Calculated properties

Task: estimate the PBE+D4 result for a neutral Al-on-Sb antisite defect in In3AlAs3Sb [#160] (32-atom host supercell, chemical potentials taken from the elemental phases) (remark: doubtful: it includes the strain energy of another functional's geometry).
Answer: defect formation energy 1.18 eV

Q: What does PBE give for Fe2CoNi [#123]?
A: The lowest optical phonon at the zone centre (negative if imaginary) is 174.7 cm⁻¹.

Q: What does PBE give for a (0001)-oriented surface of alpha-quartz SiO2 [#154] (d_slab = 9.2 Å)?
A: The electron affinity is 4.77 eV.
Measurements on SiO2 (amorphous) find an electron affinity of 0.9 eV (300 K, approximate).

Q: What does r²SCAN give for a (010)-oriented surface of ordered W0.75Mo0.25Si2 [#71] (d_slab = 3.9 Å)?
A: The density of states within about 0.2 eV of the Fermi level is 0.996 states/eV per atom.

Q: What does r2SCAN+D3(BJ)-ATM give for a free-standing 2D crystal of SrHfTe6 [#38] (2 ML) (remark: doubtful)?
A: The work function is 4.52 eV.

Task: estimate the r²SCAN result for ZnAs2 [I4122].
Answer: highest zone-centre vibration of the computed cell 266.0 cm⁻¹

Q: What does PET-OMat-S (machine-learned potential) give for a neutral Cu-on-Al antisite in Al2Cu [P-3m1] (27-atom cell, Al-rich)?
A: The defect formation energy is 0.33 eV.

Q: What does LDA give for Sn substituting for Ga (site 2 of 4) in Ca3Ga8 [C2/m] (1 in 24)?
A: The density of states within about 0.4 eV of the Fermi level is 0.320 states/eV per atom.

Q: What does SCAN give for a neutral B-on-P antisite defect in AlBNP [#156] (biaxially strained by -1% in the (0001) plane (ordered-cell indices), supercell of 36 atoms, chemical potentials of the pure elements) (remark: doubtful: it includes the strain energy of another functional's geometry)?
A: The defect formation energy is 3.16 eV.

Q: What does PBEsol give for a neutral N vacancy (next to 2 Ge and 1 Si) in Ge5SiN8 [I-4] (28-atom cell) (remark: doubtful: the moment doesn't fit the electron count, so bands are partly filled on this k-mesh)?
A: The net spin moment of the cell is 0.595 μB and the largest spin moment on one atom is 0.050 μB.

Q: What does r2SCAN+rVV10 give for a neutral S-on-Se antisite defect in ordered SnS0.5Se0.5 [#31] (32-atom host supercell, chemical potentials taken from the elemental phases)?
A: The defect formation energy is -0.20 eV.

Task: estimate the PBEsol result for a free-standing 2D crystal of VSe2 [#164] (2 ML) (remark: doubtful).
Answer: net moment 0.00 μB per atom